CuAu-ordered GaAlAs2 in P-4m2, neutral As interstitial, 32-atom cell, from the pure elements
functional: MACE-MPA-0+D3(BJ) (machine-learned potential)
formation energy E_f: 2.89 eV